First-principles data

At the r²SCAN level, H interstitial defect in amorphous Ga2O3 (charge -1, with H bonded to Ga at 1.66 Å, Ga at 1.89 Å, and 2.37 Å from the nearest O) (remark: a learned potential made the glass; this method's wavenumbers just missed their lab check) shows a highest H vibrational frequency in the harmonic approximation of 1602 1/cm and a net charge on H by Bader partitioning of -0.47 e.
According to r²SCAN, H interstitial in amorphous In-Sn-Zn-O (In:Sn:Zn = 3:1:2) (charge -1, with H bonded to Sn at 1.74 Å, In at 2.10 Å, and 2.42 Å from the nearest O) (remark: a learned potential made the glass; this method's wavenumbers just missed their lab check) has a highest H vibrational frequency in the harmonic approximation of 1874 1/cm and a net charge on H by Bader partitioning of -0.43 e.
At the r²SCAN level, interstitial H in amorphous In-Zn oxide (In:Zn = 1:5) (charge -1, with H bonded to Zn at 1.65 Å, Zn at 1.72 Å, Zn at 2.11 Å, and 2.50 Å from the nearest O) (remark: a learned potential made the glass; this method's wavenumbers just missed their lab check) shows a highest H vibrational frequency in the harmonic approximation of 1668 1/cm and a net charge on H by Bader partitioning of -0.47 e.
At the r²SCAN level, an O vacancy holding one H in amorphous In-Ga oxide (In:Ga = 1:2) (charge +1, with H bonded to Ga at 1.67 Å, Ga at 1.69 Å, and 2.50 Å from the nearest O) (remark: a learned potential made the glass; this method's wavenumbers just missed their lab check) shows a highest H vibrational frequency in the harmonic approximation of 1793 1/cm and a net charge on H by Bader partitioning of -0.46 e.
According to r²SCAN, V_OH defect (one H inside an O vacancy) in a-In-Ga-Zn-O with In:Ga:Zn = 1:4:1 (charge -1, with H bonded to Ga at 1.60 Å, In at 2.12 Å, and 2.51 Å from the nearest O) (remark: a learned potential made the glass; this method's wavenumbers just missed their lab check) has a highest H vibrational frequency in the harmonic approximation of 1791 1/cm and a net charge on H by Bader partitioning of -0.45 e.
At the r²SCAN level, H interstitial defect in amorphous InGaZnO4 (charge -1, with H bonded to Ga at 1.55 Å, and 2.72 Å from the nearest O) (remark: a learned potential made the glass; this method's wavenumbers just missed their lab check) shows a highest H vibrational frequency in the harmonic approximation of 1938 1/cm and a net charge on H by Bader partitioning of -0.38 e.
According to r²SCAN, H interstitial defect in amorphous In2O3 (charge -1, with H bonded to In at 2.00 Å, In at 2.03 Å, and 2.47 Å from the nearest O) (remark: a learned potential made the glass; this method's wavenumbers just missed their lab check) has a highest H vibrational frequency in the harmonic approximation of 1154 1/cm and a net charge on H by Bader partitioning of -0.46 e.
According to r²SCAN, an O vacancy holding one H in amorphous Ga-Zn oxide (Ga:Zn = 2:1) (charge +1, with H bonded to Ga at 1.60 Å, Zn at 1.91 Å, and 2.66 Å from the nearest O) (remark: a learned potential made the glass; this method's wavenumbers just missed their lab check) has a highest H vibrational frequency in the harmonic approximation of 1757 1/cm and a net charge on H by Bader partitioning of -0.44 e.
According to r²SCAN, H_i defect in amorphous In-Ga oxide, cation ratio In:Ga = 3:1 (charge -1, with H bonded to In at 1.82 Å, In at 1.91 Å, and 2.29 Å from the nearest O) (remark: a learned potential made the glass; this method's wavenumbers just missed their lab check) has a highest H vibrational frequency in the harmonic approximation of 1590 1/cm and a net charge on H by Bader partitioning of -0.40 e.
According to r²SCAN, a substitutional H on an O site in amorphous indium tin oxide (In/Sn = 9/1) (charge -1, with H bonded to In at 1.79 Å, In at 2.10 Å, and 2.42 Å from the nearest O) (remark: a learned potential made the glass; this method's wavenumbers just missed their lab check) has a highest H vibrational frequency in the harmonic approximation of 1495 1/cm and a net charge on H by Bader partitioning of -0.40 e.
At the r²SCAN level, a substitutional H on an O site in amorphous indium zinc oxide (In/Zn = 1/2) (charge +1, with H bonded to Zn at 1.75 Å, Zn at 2.06 Å, In at 2.13 Å, and 2.77 Å from the nearest O) (remark: a learned potential made the glass; this method's wavenumbers just missed their lab check) shows a highest H vibrational frequency in the harmonic approximation of 1144 1/cm and a net charge on H by Bader partitioning of -0.48 e.
According to r²SCAN, a substitutional H on an O site in amorphous indium zinc oxide (In/Zn = 1/3) (charge -1, with H bonded to Zn at 1.67 Å, Zn at 1.74 Å, and 2.51 Å from the nearest O) (remark: a learned potential made the glass; this method's wavenumbers just missed their lab check) has a highest H vibrational frequency in the harmonic approximation of 1473 1/cm and a net charge on H by Bader partitioning of -0.46 e.